Cr-Ir compound CrIr (No. 65), (100) facet, film thickness 5.7 Å; DFT-PBEsol; work function: 4.71 eV
tantalum tungsten nitride TaW₂N₃ (No. 156); r2SCAN+rVV10; density of states within about 0.4 eV of the Fermi level: 0.594 states/eV per atom